Simulation summary

MoRuNi (P21/m); PET-OMat-S (machine-learned potential); volume per atom: 13 Å³ per atom